Calculated properties

| formula | space group | functional | calculated energy band gap [eV] |
|---|---|---|---|
| YGa3N4 | R3m | DFT-HSE06 | 2.5 |